Calculated properties

* amorphous HfO2 surface bearing 6.7 OH groups per nm², reaction O-H* + Y(MeCp)3 → O-Y(MeCp)2* + MeCpH (Y(MeCp)3 = tris(methylcyclopentadienyl)yttrium) at a full inhibitor layer of butanethiol (bound by BuSH + OH* → C4H9S* + H2O; 3.3 per nm²), supercell area of 1.19 nm²: r2SCAN+rVV10 (remark: a spectator ligand has slipped on or left its metal; a surface atom is drawn up, over an unknown barrier; an unconfirmed saddle; one patch of a glass that a learned potential made) length of the reacting H–C bond in the transition-state structure 1.27 angstrom, length of the reacting Y–O bond in the transition-state structure 2.41 angstrom, length of the reacting O–H bond in the transition-state structure 1.34 angstrom, d(Y–C)_TS, shortest of 5 reacting pairs 2.85 angstrom, reacting Y-C distance at the transition state, longest of 5 3.06 angstrom